formula  symmetry  case  method  remark  WF [eV]
LaYBC2  I4mm  (100) surface, 5.6 Å film  WC  doubtful: the cell's symmetry or starting geometry may have kept it from a lower structure  3.01
Y3Ag8  -  (001)-oriented film, thickness ≈ 11 Å, indexed as {210} in the underlying cubic cell, Au substituted for the outermost Ag  r2SCAN meta-GGA  -  4.10
CaMnSb2  P4/nmm, no. 129  (101) slab, 7.9 Å thick layer  HSE06 hybrid DFT  not the ground state; doubtful  4.10
MnAu2Ag6  C2/m  (001) surface, 6.0 Å film  DFT (PBEsol)  -  4.57
VO  P4/nmm, no. 129  (001) slab, 13.4 Å thick layer  HSE06 hybrid DFT  doubtful  3.07
YRuSb2  P4/nmm, no. 129  (100) slab, 13.0 Å thick layer  SOGGA  -  3.97
ZrRuIn  Cmcm, no. 63  (010) slab, 11.8 Å thick layer  HSE06 hybrid DFT  -  3.92
Ti2O3  -  (11-20)-oriented film, ca. 8 Å thick  DFT-LDA  -  4.15
AuAg4In  -  (100)-oriented film, ca. 13 Å thick, in the ordered crystal's own setting, outermost Ag sites occupied by Cu  DFT (PBEsol)  -  4.63
Pd7CuP2  I4/mmm, no. 139  (100) slab, 5.8 Å thick layer  r²SCAN+SOC  -  4.68
InSn3  -  (0001)-oriented film, approx. thickness 11 Å, Pb instead of the outermost In  DFT-LDA  -  4.10
VSn2  -  (0001)-oriented film, approx. thickness 7 Å, Pb instead of the outermost Sn  DFT-LDA  -  4.28
LaZnGa3  P21/m, no. 11  (001) slab, 11.4 Å thick layer  HSE06 hybrid DFT  -  4.50
Hf2TaGe2  P4/mbm, no. 127  (101) slab, 9.8 Å thick layer  r2SCAN meta-GGA  -  3.93
LaYAl2  P4/mmm, no. 123  (110) slab, 15.5 Å thick layer  r2SCAN meta-GGA  -  2.98
RuNiCu2  R3m, no. 160  (11-20) slab, 6.4 Å thick layer  r2SCAN meta-GGA  doubtful: the cells may be in different spin or electronic states, so their differences needn't come from the stated change  4.37
half-Heusler ZrNiBi  -  (110) slab, 11.0 Å thick layer  r2SCAN meta-GGA  -  4.08
L10 VPt  -  (110) slab, 5.7 Å thick layer  HSE06 hybrid DFT  -  4.72
AuCu2  I41/amd  (001) surface, 23.0 Å film  DFT (PBEsol)  -  4.86
Hf2Ir  I4/mmm  (001) surface, 20.8 Å film  MVS  -  4.29
Hf2Ru6C  Fm-3m, no. 225  (111) slab, 18.3 Å thick layer  DFT (PBEsol)  -  4.85
CoAlCl6  -  Zn dopant on a Co site in a sheet, sublattice concentration 1/4  DFT-LDA  doubtful  7.09
Mn2IrSi  F-43m, no. 216  (110) slab, 6.1 Å thick layer  HISS  doubtful  4.72
VPt8  -  (110) film, about 12 Å thick  r2SCAN meta-GGA  -  5.45